First-principles data

Gd2CuMnO6 [P21/c] by r²SCAN+U => incompressibility 164 GPa